DFT results

With HSE, we obtain for a zinc-on-yttrium substitution (Zn_Y) in cubic Y₂O₃ (charge +2, spin 3/2, on the Y site with 6 O at a mean 2.28 Å, about C3 symmetry, nucleus: Y with 6 O at 2.21 to 2.36 Å, 2.31 Å from the atom with the most spin, mean of 3 alike) (remark: a lower, rearranged state exists; the ground state is unsure; the isotropic part lacks core polarization) a ⁸⁹Y HFC principal value (smallest in magnitude) of 2.21 MHz, an intermediate-magnitude principal value of the ⁸⁹Y hyperfine tensor of 2.35 MHz and an yttrium-89 principal hyperfine coupling of greatest magnitude of 2.40 MHz.

With r2SCAN+rVV10, we obtain for the ligand transfer F* + BCl3 → Cl* + BFCl2, which hands Cl to a top Sn atom (originally bonded to 6 F; already with 2 Cl in place of as many F) on SnF₄(001) facet (1.65 nm² cell) (remark: not checked against measurements; a state may be metastable) a ΔE_r between separated reactants and separated products, surface in its lowest-lying structure found of -0.29 eV.

Calculations on an ordinary Si-O bond near the interface of Si₄O₅N₂ with Si(001) (1.4 Å into the amorphous Si4O5N2 from interface 1, total charge 0, reaction: among the atoms of Si-O + H2, a step that breaks H-H and forms Si-H and O-H) with r2SCAN+rVV10 + transition-state theory with a kT/h prefactor (remark: one path at one site in one model; a more direct path may be much lower; not checked against measurements) yield a log10 of the forward rate constant (s⁻¹) from the ZPE-corrected barrier at 125 °C of -23.5 and a log10 of the forward rate constant (s⁻¹) from the ZPE-corrected barrier at 400 °C of -8.4.

With rev-vdW-DF2, we obtain for the reaction MoO2(acac)2* → MoO(acac)2* + O* on Mo(321) (acac: acetylacetonate) (remark: this method puts whole depositions too far uphill) a ΔE of reaction with adsorbates at infinite separation of -1.41 eV.

Calculations on the etch step F(g) → F (on the site's own Ge), with the surface's Si-Si and Ge-F parted, and Si-F formed (the first reaction of F• near the Ge-Si back bond of (*Si)GeF3; once the site has reacted with 2 F2; Ge in place of the reacting Si atom) on Si(100)-(2×1), with one F on each dimer atom (1.18 nm² cell) with r2SCAN+rVV10 (remark: this method missed its lab check on barriers; another bond may react more easily; no saddle was found; semilocal DFT tends to lower or remove radicals' barriers) yield a reaction barrier with respect to the path's starting point of 0.00 eV.

Calculations on a-La₂O₃/a-HfO₂ interface with a nearby oxygen vacancy (5.7 Å into the amorphous La2O3 from interface 1, at a site bonded to 4 La) with r²SCAN (remark: one site in one model; a metastable level in HSE06; the glass itself may hold the carrier; a lower electronic state wasn't relaxed; the defect moves or rebonds away from this site; not converged with the cell's size; a lower structure may be missing; the same calculation in HSE06 missed its lab check) yield a thermodynamic transition level ε(+2/0) relative to the valence band maximum of amorphous La₂O₃ of 3.44 eV.

Calculations on interstitial H in amorphous Sn-Zn oxide (Sn:Zn = 1:2) (mean over sites) with r²SCAN (remark: a learned potential made the glass; not checked against measurements; only 6 of 18 sites gave a value; in r2SCAN it would probably ionise first at some sites) yield a min. single-hop energy barrier for hydroxyl formation from H bound to metal, charge state -1 of 0.81 eV.

With PBE0-D3(BJ) on r2SCAN+rVV10 geometries, we obtain for the reaction Ti-O + NH3 → Ti-NH2 + H-O of one molecule with one Ti-O bond in non-crystalline SrTiO₃ (at one 1.77 Å bond picked for a low transition state, with the attacked Ti bonded to 5 O, and the leaving O to 1 Ti and 3 Sr at angles of 91°, 100° and 147° to the bond) (remark: a learned potential made the glass; the attacked bond doesn't fully break) a calculated transition-state band gap at Γ of 5.53 eV and a calculated product-state energy gap of the cell at the Gamma point of 5.62 eV.